DFT results

1. ordered W$_{0.5}$Mo$_{0.5}$Se$_{2}$ in Cmm2: r2SCAN+SOC (remark: The undoped crystal's own electrons and holes change the coefficient by 10 μV/K or more up to 10¹⁸ per cm³ at 900 K, and the second set's often at heavier doping and lower temperature too. Those values hang on the gap, and on giving electrons and holes the same relaxation time. r2SCAN usually makes a gap too narrow. HSE06 gives these bands a gap of 1.43 eV) intrinsic σ/τ along the a axis at 600 K 0.00024 ×10¹⁸ per Ω m s, intrinsic σ/τ along the a axis at 900 K 0.015 ×10¹⁸ per Ω m s, undoped electrical conductivity over relaxation time along the b axis at 600 K 0.00023 ×10¹⁸ per Ω m s, undoped electrical conductivity over relaxation time along the b axis at 900 K 0.013 ×10¹⁸ per Ω m s, conductivity-to-relaxation-time ratio (undoped, c direction, 600 K) 0.00021 ×10¹⁸ per Ω m s, conductivity-to-relaxation-time ratio (undoped, c direction, 900 K) 0.015 ×10¹⁸ per Ω m s